Simulation summary

Pt₅Ti (#65), (100) face, slab thickness = 3.9 Å by AM05 -> calculated bandgap energy 0.0 eV